Compound, Symmetry, Case, Method, Result
CuBC4N4 (copper(I) tetracyanoborate), P-43m, -1% (110) biaxial strain, TM, volume 15.7 Å³/atom
RuPN, P2_1/c, -, PET-OMat-S (machine-learned potential), transverse speed of sound in a polycrystal 4.626 km/s; elastic Debye temperature 670.8 K